GFN1-xTB (tight binding) gives Ge₂Si₃Sn [I4̄m2, tetragonal] (pressurized to 2 GPa) a mean atomic volume of 23.5 Å^3/atom. rVV10 gives BaCo₂Ga₂Sn₄Sr [Amm2, orthorhombic] (using the BaSrPt₂Ga₂Sn₄ cell parameters) an electronic density of states near the Fermi level (within about 0.2 eV) of 0.706 states/eV per atom. r2SCAN gives BCu₄Ni₂Ti₂ [I4/mmm, tetragonal] a density of 7.424 g/cm³, a mean NN distance of 2.114 Å, a lattice constant a of 5.224 Å, a c of 7.837 Å and an average Cu-site bond length (first coordination sphere) of 1.990 Å. rSCAN gives Hf₂S₂Se₄Ta [P3m1, trigonal] an electronic density of states near the Fermi level (within about 0.2 eV) of 0.276 states/eV per atom.